Calculated properties

MnPd5S [P4/mmm] was studied in DFT-r2SCAN, where its product of resistivity and electron mean free path along the least favourable axis equals 23.0 ×10⁻¹⁶ Ω m².
Within DFT-r2SCAN, AsPd6SnSr2 [R-3m] is found to have a product of resistivity and electron mean free path along the least favourable axis of 35.1 ×10⁻¹⁶ Ω m².
InGa [P21/m] was studied in DFT-r2SCAN, where its product of resistivity and electron mean free path along the least favourable axis equals 10.7 ×10⁻¹⁶ Ω m².
Within DFT-r2SCAN, TiWZr [Imma] is found to have a product of resistivity and electron mean free path along the least favourable axis of 15.0 ×10⁻¹⁶ Ω m².
Ir2Mn [Pnma] was studied in DFT-r2SCAN, where its product of resistivity and electron mean free path along the least favourable axis equals 26.7 ×10⁻¹⁶ Ω m².
Mg5Zn3 [Cmmm] was studied in DFT-r2SCAN, where its product of resistivity and electron mean free path along the least favourable axis equals 10.6 ×10⁻¹⁶ Ω m².
AlCuTm [P-62m] was studied in DFT-r2SCAN, where its product of resistivity and electron mean free path along the least favourable axis equals 16.1 ×10⁻¹⁶ Ω m².
Within DFT-r2SCAN, InYZn [P-6m2] is found to have a product of resistivity and electron mean free path along the least favourable axis of 15.9 ×10⁻¹⁶ Ω m² and a spin polarization of the current of -8 %.
Within r2SCAN+rVV10, GeLa4Se3 [I4/mmm] is found to have a product of resistivity and electron mean free path along the least favourable axis of 25.4 ×10⁻¹⁶ Ω m².
Cu3InSc4 [R-3m] was studied in DFT-r2SCAN, where its product of resistivity and electron mean free path along the least favourable axis equals 11.8 ×10⁻¹⁶ Ω m².
Within r2SCAN+rVV10, CaGaLa2N [P4/mmm] is found to have a product of resistivity and electron mean free path along the least favourable axis of 49.4 ×10⁻¹⁶ Ω m².
Within DFT-r2SCAN, Cu4RuY5 [P4/mmm] is found to have a product of resistivity and electron mean free path along the least favourable axis of 17.3 ×10⁻¹⁶ Ω m².